HISS predicts that the point defect Sb_Al in α-aluminium oxide (R-3c) (net spin 0 μB at charge 0 and 1 μB at charge -1) (remark: such barriers missed their lab check, and real ones can be far lower) has a classical barrier for electron capture at charge state 0 (configuration-coordinate diagram) of 0.00 eV and an electron capture barrier from Marcus theory (initial charge state 0) of 0.00 eV. DD-r2SCAN predicts that the point defect P_O in baddeleyite-type hafnium dioxide (on the O site with 4 Hf neighbours at a mean 2.20 Å, net spin 0 μB at charge +3 and 1 μB at charge +2, in a metastable form at charge +2) (remark: it has rearranged away from the named sites; one charge is never the lowest (negative U); the carrier changes its orbital on the way; from an extrapolated curve; such barriers missed their lab check, and real ones can be far lower) has a classical barrier for electron capture at charge state +3 (configuration-coordinate diagram) of 0.06 eV. r²SCAN predicts that the P_Si–H_i complex in 4H-carborundum (on the quasi-cubic site of Si, net spin 0 μB at charge +2 and 1 μB at charge +1, in a metastable form at charge +1) (remark: one charge is never the lowest (negative U); it has rearranged away from the named sites; the pair isn't bound at some charges; one vibration describes it poorly; such barriers missed their lab check, and real ones can be far lower) has a classical hole capture barrier at charge +1 from the configuration coordinate diagram of 1.34 eV. HSE gives the Zn_Si–v_Si complex in elemental silicon-I (net spin 0 μB at charge 0 and 1 μB at charge -1) (remark: it has rearranged away from the named sites; from an extrapolated curve; such barriers missed their lab check, and real ones can be far lower) a classical barrier for electron capture at charge state 0 (configuration-coordinate diagram) of 1.21 eV.